{"compound": "Ca₂MgSe₃", "space_group": "Immm, #71", "method": "r²SCAN", "hole effective mass along b [m_e]": 0.56, "hole effective mass along the c axis [m_e]": 0.98, "hole effective mass along [100] [m_e]": 0.99}